## SrV₃O₉ (strontium vanadium oxide) [C222₁]
r²SCAN results
electron effective mass: 6.50 electron masses

## Na2Ca2ReO6 [C2/m]
r²SCAN results
electron effective mass: 5.10 electron masses